When BaSrPtZn (space group R3m, No. 160) is calculated with r²SCAN+SOC (remark: doubtful), the average Fermi velocity is 3.375 10⁵ m/s. We ran r²SCAN on the (100) face of TiNbGe (space group I4/mmm, No. 139) (slab thickness = 11.2 Å) and found that its work function φ is 3.97 eV. When a neutral vacant Cu site (VCu) (site 1 of 5) in AgCu7 (space group P2/m, No. 10) (32-atom simulation cell, Cu-rich chemical potentials) is calculated with r²SCAN+D4, the E_f is 1.33 eV. We ran MACE-MPA-0 (machine-learned potential) on a neutral C vacancy (next to 3 Hf and 3 Zr) in HfZr2C2N (space group P3m1) (24-atom cell, from the pure elements) and found that its E_f is 1.84 eV.